Simulation summary

MACE-MPA-0 (machine-learned potential) gives Cd at the In position (site 3 of 3) in In5Ag (P4/mmm, No. 123) (1 of 20 replaced) a ΔE_sub of 0.01 eV.